compound & system & theory & remark & ¹⁷O quadrupolar coupling constant C_Q [MHz] \\
\hline
amorphous form of In2O3 & O atom (bonded to 4 In; 3.91 Å from the defect) at interstitial H (charge -1; as H on metal; nearest metals In at 1.9 Å, In at 2.0 Å, In at 2.9 Å, In at 3.3 Å and In at 3.4 Å) & HSE06 on r2SCAN geometries & such values missed their lab check; a learned potential made the glass; the structure isn't a minimum in HSE06; usually not the lowest form at this charge & 2.31 \\
amorphous In-Ga-Zn oxide (In:Ga:Zn = 2:1:3) & O atom (bonded to 2 In and 1 Ga; 3.12 Å from the defect) at an O vacancy with one H 2.6 Å away (charge -1; as H on metal; the missing O was bonded to 3 In and 1 Zn; the metals nearest to the vacant site are In at 1.8 Å, Zn at 2.3 Å, In at 2.3 Å, In at 2.6 Å and Zn at 2.8 Å) & HSE06 on r2SCAN geometries & such values missed their lab check; a learned potential made the glass; it may ionize in a larger cell; metals trap two of the electrons, and in HSE06 such forms are almost never as stable as charge +1 & 5.10 \\